Calculated properties

We ran r2SCAN on trigonal intermetallic Pt<sub>2</sub>CuAl<sub>2</sub> [P3m1] and found that its volume is 15.6 Å³/atom.

When MoN2 [P63/mmc] (at 15 GPa) is calculated with PET-OMat-S+D3(BJ) (machine-learned potential), the mean lattice thermal conductivity at 300 K is 185.0 W/(m K), the lattice thermal conductivity across the c axis at 300 K is 186.2 W/(m K), the lattice thermal conductivity along the c axis at 300 K is 182.8 W/(m K) and the mean lattice thermal conductivity at 300 K with a single isotope of each element is 308.7 W/(m K).

When monoclinic Hf<sub>2</sub>SnPtSe<sub>8</sub> (hafnium tin platinum selenide) [P2/m] (+1.2% uniaxial strain along [100]) is calculated with HSE06+D3(BJ), the density of states within about 0.4 eV of the Fermi level is 0.107 states/eV per atom, the energy relative to the unstrained cell is 0.860 meV/atom and the uniaxial stress, positive in tension is 0.939 GPa.

When rhombohedral CaBaSe<sub>2</sub> (calcium barium selenide) [R-3m] is calculated with r2SCAN, the lowest optical phonon at the zone centre (negative if imaginary) is 94.47 cm⁻¹, the mean lattice thermal conductivity at 300 K is 4.447 W/(m K), the lattice thermal conductivity across the c axis at 300 K is 4.474 W/(m K), the lattice thermal conductivity along the c axis at 300 K is 4.391 W/(m K) and the mean lattice thermal conductivity at 300 K with a single isotope of each element is 4.591 W/(m K).

We ran PET-MAD-S 1.6 (machine-learned potential) on tetragonal intermetallic YMgPd<sub>6</sub> [P4/mmm] and found that its shear modulus (Hill average) is 46.34 GPa, its Young's modulus (Hill average) is 123.7 GPa, its elastic constant C11 is 165.9 GPa, its elastic constant C12 is 102.8 GPa, its elastic constant C13 is 107.0 GPa and its elastic constant C33 is 158.0 GPa.

We ran r2SCANh on trigonal GaBNP [P3m1] (at 6 GPa) and found that its theoretical band gap is 1.48 eV.

When rhombohedral NbW<sub>3</sub>O<sub>8</sub> (niobium tungsten oxide) [R3m] is calculated with PET-OMat-S (machine-learned potential) (remark: doubtful: it includes the strain energy of another functional's geometry), the energy of mixing from NbO2 and WO2 in the R3m structure is -37.56 meV/atom.

When tetragonal intermetallic TaRuRhAl [I-4m2] is calculated with optB88-vdW (remark: doubtful: it includes the strain energy of another functional's geometry), the formation energy is -0.69 eV/atom.

When trigonal TeAsI [P3m1] is calculated with r2SCAN+D3(BJ), the lowest optical phonon at the zone centre (negative if imaginary) is 68.91 cm⁻¹.

We ran r2SCAN on CaIn2PbBr6 [R3] and found that its lattice constant a is 8.029 Å, its lattice constant c is 19.86 Å, its density is 4.298 g/cm³, its mean distance to the nearest neighbour is 2.987 Å, its shortest distance from Pb to its first shell of neighbours is 3.012 Å and its longest distance from Pb to its first shell of neighbours is 3.039 Å.

We ran r2SCAN on tetragonal intermetallic HfAu<sub>2</sub> [I4/mmm] and found that its density of states within about 0.2 eV of the Fermi level is 0.484 states/eV per atom and its mean Fermi velocity is 3.308 10⁵ m/s.

When tetragonal BaSr<sub>3</sub>S<sub>4</sub> (barium strontium sulfide) [P4/mmm] is calculated with GLLB-SC, the hole mass (harmonic mean over directions) is 0.660 m_e.

When ordered K0.5Rb1.5BrClF2 [Amm2] is calculated with PBEsol, the volume is 24.7 Å³/atom.

We ran GFN1-xTB (tight binding) on trigonal GeSi<sub>7</sub> [P3m1] (-1.5% biaxial strain in the (10-10) plane, other dimensions held) and found that its energy relative to the unstrained cell is 6.606 meV/atom and its mean in-plane stress, positive in tension is -3.299 GPa.

We ran HSEsol+SOC on monoclinic intermetallic Ta<sub>5</sub>Mo [P2/m] and found that its theoretical band gap is 0.00 eV.

We ran optB86b-vdW on tetragonal MgPd<sub>5</sub>Te (magnesium palladium telluride) [P4/mmm] and found that its formation energy is -0.43 eV/atom.

When orthorhombic Ga<sub>3</sub>AlSbAs<sub>3</sub> [Amm2] is calculated with PET-MAD-S 1.6 (machine-learned potential), the bulk modulus is 62 GPa.

When rhombohedral BeZnSe<sub>2</sub> (beryllium zinc selenide) [R3m] (+1% uniaxial strain along [0001]) is calculated with MACE-MPA-0 (machine-learned potential), the energy relative to the unstrained cell is 0.746 meV/atom and the uniaxial stress, positive in tension is 1.154 GPa.

When tetragonal intermetallic Ba<sub>2</sub>SrCa [P4mm] is calculated with PET-MAD-S 1.6 (machine-learned potential), the shear modulus (Hill average) is 4.46 GPa, the Young's modulus (Hill average) is 11.77 GPa, the elastic constant C11 is 11.56 GPa, the elastic constant C12 is 10.99 GPa, the elastic constant C13 is 9.32 GPa and the elastic constant C33 is 15.26 GPa.

When AgF2H [P63/mmc] (+3% shear strain between [1-100] and [0001]) is calculated with MACE-MPA-0 (machine-learned potential), the energy relative to the unstrained cell is -0.039 meV/atom and the shear stress is -0.030 GPa.

When Lu1 Sb2 Te2 Y3 [Cm] is calculated with r2SCAN, the formation energy is -1.47 eV/atom.

We ran PBEsol on rhombohedral Ca<sub>2</sub>PtB (calcium platinum boride) [R3m] and found that its volume is 22.9 Å³/atom.

When cubic AgSnSb (silver tin antimonide) [F-43m] (+2.25% uniaxial strain along [001], other dimensions held) is calculated with r2SCAN (remark: without LO-TO splitting), the highest zone-center phonon frequency is 100 cm-1.

When hexagonal Sc<sub>4</sub>SbGaN<sub>2</sub> [P-6m2] is calculated with MS-PBEl, the volume is 16.6 Å³/atom.